DFT results

Compound	Space group	Theory	Result
Hf2TaTiN4	Cmmm	r²SCAN	DOS within ~0.2 eV of EF 0.382 states/eV per atom
Co3In2Bi2	C2/m	PBEsol	DOS within ~0.2 eV of EF 1.013 states/eV per atom; degree of spin polarisation around EF -34.07 %; highest spin magnetic moment among all atomic sites 0.555 Bohr magnetons